Computed values

Q: What does PBEsol on HSE06 geometries give for a Si dangling bond (backed by two Ge and one O) with added CH3 (charge 0; 1.1 Å into the amorphous SiO2 from the Si0.75Ge0.25/SiO2 interface at the channel's lower face; nearest its centre are C at 0.1 Å, H at 1.1 Å and H at 1.2 Å) in a stack of HfO2/SiO2 on strained Si0.75Ge0.25(001) lattice-matched in plane to Si (remark: atoms' shifts narrowly missed their lab check; one small model of the interface; the alloy is an ordered stand-in)?
A: The initial-state Ge 2p binding energy shift due to the defect, for a single atom 3.6 Å from the defect centre is -0.01 eV, the initial-state Si 2p binding energy shift due to the defect, for a single atom 3.7 Å from the defect centre is 0.02 eV, the initial-state O 1s binding energy shift due to the defect, for a single atom 3.7 Å from the defect centre is 0.02 eV, the initial-state O 1s binding energy shift due to the defect, for a single atom 3.9 Å from the defect centre is 0.01 eV, the initial-state Si 2p binding energy shift due to the defect, for a single atom 4.0 Å from the defect centre is -0.01 eV and the initial-state O 1s binding energy shift due to the defect, for a single atom 4.1 Å from the defect centre is 0.00 eV.

Q: What does r²SCAN on rescaled PBEsol geometries give for a free-standing 1.73 nm thick (100) film of cubic Ni (Fm-3m, cubic) (10 atomic layers, 300 K, current along [001]) (remark: not checked against measurements; a lower magnetic state may have been missed)?
A: The width-normalized ballistic conductance at ΔE_F = -0.2 eV is 31.6 G₀/nm, the width-normalized ballistic conductance at ΔE_F = -0.1 eV is 32.1 G₀/nm, the width-normalized ballistic conductance at ΔE_F = +0.1 eV is 35.4 G₀/nm and the width-normalized ballistic conductance at ΔE_F = +0.2 eV is 32.5 G₀/nm.

Q: What does r²SCAN+rVV10 give for polar orthorhombic ZrO2 (space group Pca2₁) ((101) film at -1% biaxial strain, uniform polarization reversal with the polar and spacer layers swapping roles) (remark: not checked against measurements)?
A: The P_s = ΔP/2 along the c axis is 56.2 μC/cm² and the spontaneous polarisation normal to the film surface, P_s,⊥ is 40.9 μC/cm².

Task: estimate the DFT (r2SCAN) result for Y on Hf's site next to a vacancy of O in HfSiO4 (I41/amd) (charge -1).
Answer: average Bader charge of 2 O atoms 3.2 Å from the defect center -1.50 e, average Bader charge of 2 O atoms 3.3 Å from the defect center -1.49 e and average Bader charge of 3 O atoms 3.4 Å from the defect center -1.48 e

Task: estimate the DFT (r2SCAN) result for Au on Si's site next to interstitial Cr in diamond cubic Si (Fd-3m) (net spin 2 μB at charge +1 and 3 μB at charge 0) (remark: may be a broken-symmetry spin state; such energies were too low in their lab check).
Answer: E_em for electron capture at q = +1 (vertical, if radiative) 0.59 eV, optical ionization energy (vertical) for electron detrapping from charge 0 0.72 eV, vertical luminescence energy for valence-band hole capture, initial defect charge 0 0.06 eV and E_abs for hole photoemission to the valence band from q = +1 (vertical) 0.18 eV

Q: What does RPBE give for a Si3≡Si• dangling bond near the HfO2/Si(001) interface (0.6 Å into the Si from interface 1, the upper (001) face of Si against HfO2, total charge 0, reaction: Si-F + H2O → Si-OH + HF) (remark: one path at one site in one model; the bonds that change differ from those named; an end point may not be fully relaxed; not checked against measurements)?
A: The ΔE‡ (forward) is 0.70 eV.

Task: estimate the ωB97M-V with measured sublimation enthalpies and rev-vdW-DF2's formation energy of the solid result for the reaction 5 TiCpCl3(g) + 27 SiHCl3(g) → Ti5Si3(s) + 24 SiCl4(g) + 5 CpH(g) + 11 H2(g) (remark: this method missed its lab check).
Answer: enthalpy of reaction at 298 K 1.95 eV

Task: estimate the HSE06 on r²SCAN geometries result for an O atom (neighbours Zn at 1.89 Å (which has 4 O), Zn at 1.94 Å (3 O), In at 2.05 Å (4 O); 2.42 Å from the defect) at an O vacancy holding one H (charge +1; as H on metal; the missing O was bonded to 2 In and 2 Zn; nearest metals Zn at 1.9 Å, Zn at 1.9 Å, In at 2.1 Å, In at 2.5 Å and Zn at 3.7 Å) in non-crystalline In–Ga–Zn oxide with [In]:[Ga]:[Zn] = 3:1:1 (remark: such values missed their lab check; a learned potential made the glass).
Answer: nuclear quadrupole coupling constant C_Q of ¹⁷O 5.61 MHz and asymmetry parameter of the nuclear quadrupole interaction 0.67

Task: estimate the ωB97M-V/SMD//B3LYP-D4 with 12 explicit outer waters result for [Ru(NO3)2(OH)(H2O)3] dissolved in water (octahedral, doublet, ligand bound by 2 O; ligand, in any protonation state: nitrate).
Answer: sum of IAO charges on the outer-shell water molecules 0.15 e

Q: What does optB88-vdW//rev-vdW-DF2 give for the reaction HCOOH* → CHOH* + O* on Mo(321) precovered with 7.2 Cl per nm² (1.11 nm² cell) (remark: the same calculation in rev-vdW-DF2 missed its lab check on clean surfaces' barriers; the layer rearranges into a higher form than its reference, and a lower one may exist; any barrier to entering the layer is left out)?
A: The transition-state energy referenced to the vapour-phase reactant is -0.70 eV.

Q: What does ωB97X-D3(BJ) give for gaseous Ru(Me-amd)(NH2NH)(CO)2 (Me-amd: N,N'-dimethylacetamidinate)?
A: The electric dipole moment is 3.98 D.

Task: estimate the optB86b-vdW result for 4-layer GaS in the AbbA-BaaB-AccA-CaaC stacking order (sites lettered from the bottom, anions in capitals) (remark: not checked against measurements).
Answer: VBM relative to the vacuum level above -5.910 eV and energy of the conduction band bottom with the top-side vacuum level set to zero -4.108 eV